First-principles data

| Compound | Space group | Functional | Result |
|---|---|---|---|
| trigonal RbAgIn2O4 | P-3m1 | HSE06 hybrid DFT | calculated energy band gap 2.0 eV |
| ThNi7 | P-3m1 | r2SCAN meta-GGA | bulk modulus 176 GPa |
| Rb3DySc2O6 | P63/mcm | HSE06 hybrid DFT | volume per atom 15 Å³/atom |
| rhombohedral CuAlF6 | R-3 | r2SCAN meta-GGA | bulk modulus 57 GPa |
| triclinic Cs16Li16Co7O27(BO3)(O2) | P1 | r²SCAN+U | ρ 4.41 g/cm3; E_compound − E_competing phases 23 meV/atom |
| tetragonal ordered Ca2Ge0.5Si0.5 | P4/mmm | r2SCAN meta-GGA | rigidity modulus 27 GPa; Young modulus 66 GPa |
| trigonal Pt2Cu | P-3m1 | r2SCAN meta-GGA | ΔE_f -0.1 eV/atom |
| V2W2O11 | Pnma | r2SCAN meta-GGA | ΔE_f -2.3 eV/atom |